SevenNet-0 (machine-learned potential) gives L12 PdNi$_3$ a bulk modulus of 181 GPa. r2SCAN predicts that AlGa$_2$NP$_2$ [I$\bar{4}$m2, tetragonal] (-2.4% biaxial strain in the (001) plane) has an ε$_{zz}$ (z normal to the (001) plane) of 2.297 %. MACE-MPA-0+D3(BJ) (machine-learned potential) gives IrBaAsO$_6$ [P312, trigonal] a min. optical phonon freq. at Γ (imag. as negative) of 84.54 cm^-1. HSE06 gives Ge$_2$ZnS$_2$Te [P3m1, trigonal] (on the lattice of Ge2SnS2Te) a calculated band gap of 0.7 eV. PET-OMat-S (machine-learned potential) gives Au$_2$Ni$_2$La$_3$ [C2/m, monoclinic] a Hill shear modulus of 16.22 GPa, a modulus of elasticity (Hill average) of 44.98 GPa, a Poisson's ratio ν$_H$ in the Hill approximation of 0.386, a longitudinal sound velocity v$_l$ (polycrystalline) of 3.099 km s⁻¹, a transverse elastic wave velocity in the polycrystal of 1.334 km s⁻¹ and a θ$_D$ from elastic constants of 155.3 K. rVV10 predicts that V$_2$TaS$_6$ [R$\bar{3}$, rhombohedral] has a V/N of 19 Å^3/atom. r2SCAN gives MoCs$_2$O$_2$S$_2$ [C2/c, monoclinic] (-1.2% biaxial strain in the (001) plane) a longest center-to-vertex distance in the Cs coordination polyhedron of 3.087 Å and an ε$_{zz}$ (z normal to the (001) plane) of 0.734 %. r2SCAN gives TiSc$_2$CaO$_6$ [R3, rhombohedral] (remark: without LO-TO splitting) a highest Γ-point phonon frequency of 681 cm^-1.